First-principles data

B1WC predicts that Mo<sub>2</sub>S<sub>8</sub>Ti (P-3m1, No. 164) (at 1 gigapascals) has a calculated lowest direct bandgap of 0.770 eV.